DFT results

crystal	symmetry	case	method	remark	result
tetragonal RbKCdO2	I4mm	-	GGA-PBEsol	-	harmonic mean of the directional hole effective masses 1.988 m₀; polycrystalline shear modulus in the Voigt-Reuss-Hill approximation 12.91 GPa; isotropic Young's modulus in the Voigt–Reuss–Hill (VRH) scheme 33.83 GPa; C11 39.12 GPa; C12 16.30 GPa
rhombohedral SrSbO3	R3	-	GGA-PBEsol	doubtful	harmonic mean of the directional hole effective masses 4.938 m₀
trigonal YSiTe3	P-31m	-	rVV10	-	harmonic mean of the directional hole effective masses 0.453 m₀
orthorhombic RbLi2F3	Immm	-	mBEEF	-	harmonic mean of the directional hole effective masses 2.394 m₀
cubic KTlCl2	Fm-3m	-	TASK	-	harmonic mean of the directional hole effective masses 1.857 m₀
cubic YAl3N4	Pm-3m	-	GGA-PBEsol	-	harmonic mean of the directional hole effective masses 0.424 m₀
Ag2TeCl6	R-3	-	PBEsol+D3(BJ)	doubtful	harmonic mean of the directional hole effective masses 2.508 m₀
triclinic PtTeSe4	P-1	free-standing 2D crystal, 2 layers	TM	doubtful	harmonic mean of the directional hole effective masses 0.654 m₀
monoclinic Ca4Mg2As2BiSb	Cm	-	r²SCAN	-	harmonic mean of the directional hole effective masses 0.473 m₀; mixing enthalpy with respect to Cmc21 Ca2MgAsSb and Cmc21 Ca2MgAsBi 0.572 meV per atom
cubic Ni4SnSiO8	F-43m	-	r²SCAN	doubtful	harmonic mean of the directional hole effective masses 1.747 m₀
trigonal MgAs2O6	P-31m	-	r²SCAN	doubtful	harmonic mean of the directional hole effective masses 3.055 m₀
tetragonal Cs2NiCl5	I4mm	-	optPBE-vdW	-	harmonic mean of the directional hole effective masses 1.979 m₀; largest on-site spin moment 0.668 μB
CdSr2Ca2O5	Cm	-	r²SCAN	doubtful	harmonic mean of the directional hole effective masses 1.296 m₀
monoclinic MgCdHg4S6	Cm	-	DFT-LDA	-	harmonic mean of the directional hole effective masses 0.184 m₀
tetragonal CsKPdH4	I-4m2	-	AM05	doubtful	harmonic mean of the directional hole effective masses 8.236 m₀
Ba2Sr2O3	Cmm2	-	GGA-PBEsol	doubtful: the gap is so narrow that the bands may be inverted	harmonic mean of the directional hole effective masses 0.791 m₀
hexagonal CsRbLa2O4	P-6m2	-	r²SCAN	-	harmonic mean of the directional hole effective masses 1.642 m₀
monoclinic Cu2ZrSTe2	C2/m	-	MS0	-	harmonic mean of the directional hole effective masses 0.324 m₀
rhombohedral CsClF6	R-3	-	DFT-LDA	-	harmonic mean of the directional hole effective masses 2.574 m₀
cubic KBaHgSb	F-43m	-	r²SCAN	-	harmonic mean of the directional hole effective masses 0.415 m₀
rhombohedral CaGa2AsPO7	R3	-	HSE	doubtful	harmonic mean of the directional hole effective masses 8.084 m₀
monoclinic Mg2Cd2S3Se	Cm	-	PBEsol+D3(BJ)	doubtful	harmonic mean of the directional hole effective masses 0.520 m₀
cubic CaCu3Si4O12	Im-3	-	GAM	-	harmonic mean of the directional hole effective masses 3.175 m₀; largest on-site spin moment 0.553 μB
rhombohedral Cs3GaF6	R-3	-	r²SCAN	doubtful	harmonic mean of the directional hole effective masses 5.676 m₀
triclinic In2Al3GaAs4Sb2	P1	-	GGA-PBEsol	doubtful: it relaxed to a cell whose proportions differ from the given one's by over 8%	harmonic mean of the directional hole effective masses 0.105 m₀; polycrystalline shear modulus in the Voigt-Reuss-Hill approximation 31.78 GPa; isotropic Young's modulus in the Voigt–Reuss–Hill (VRH) scheme 80.98 GPa; maximum phonon frequency at Γ (simulation cell) 347.8 1/cm; mixing enthalpy with respect to Cm InAl2As2Sb and Cm InGa2As2Sb -2.041 meV per atom; VRH Poisson's ratio 0.274
monoclinic GaAl2P2Sb	Cm	-	HSE12s+SOC	doubtful	harmonic mean of the directional hole effective masses 0.389 m₀
Al4PAsSb2	Amm2	-	r²SCAN	-	harmonic mean of the directional hole effective masses 0.241 m₀; polycrystalline shear modulus in the Voigt-Reuss-Hill approximation 39.15 GPa; isotropic Young's modulus in the Voigt–Reuss–Hill (VRH) scheme 98.36 GPa; VRH Poisson's ratio 0.256; hardness (Vickers, empirical estimate) 5.912 GPa; polycrystalline longitudinal elastic wave velocity v_l 5.649 km/s
cubic spinel zinc gallate	-	-	GGA-PBEsol	-	harmonic mean of the directional hole effective masses 1.621 m₀
monoclinic InGaAl8As4Sb6	Pm	-	mTASK	-	harmonic mean of the directional hole effective masses 0.231 m₀; median energy of optical transitions 5.232 eV
orthorhombic ordered GaP0.4As0.6	Imm2	-	r2SCAN+D3(BJ)	-	harmonic mean of the directional hole effective masses 0.185 m₀
orthorhombic WSSe	Pmma	free-standing 2D crystal, 1 layer	r2SCAN+D3(BJ)	-	harmonic mean of the directional hole effective masses 0.413 m₀
Sr4MgZnSbAs3	Cm	-	GGA-PBEsol	-	harmonic mean of the directional hole effective masses 0.273 m₀; mixing enthalpy with respect to Cm Sr4MgZnSb4 and Cm Sr4MgZnAs4 6.543 meV per atom